Compound & Symmetry & System & Method & Result \\
\hline
tetragonal Ba2CuAuO4 & #123 & - & optB86b-vdW & computed band gap 0.00 eV \\
trigonal Ni2AuIn2 & #156 & - & r2SCAN meta-GGA & phonon contribution to the basal-plane electrical resistivity at 300 K 8.302 μΩ cm; phonon-limited resistivity along the c axis at 300 K 20.72 μΩ cm; λep 0.303; electron mean free path at 300 K 10.54 nm \\
tetragonal Zn2OS & #122 & -3.6% biaxial strain in the (100) plane, other dimensions held & r2SCAN meta-GGA & ⟨dNN⟩ 2.030 Å; smallest first-neighbour distance of sulfur 2.261 Å; maximum distance from S to its first-shell neighbors 2.264 Å \\
trigonal ZrHfAlC & #164 & on the lattice of ZrNbAlC & r2SCAN meta-GGA & phonon contribution to the basal-plane electrical resistivity at 300 K 12.63 μΩ cm; phonon-limited resistivity along the c axis at 300 K 51.30 μΩ cm; electron mean free path at 300 K 10.36 nm \\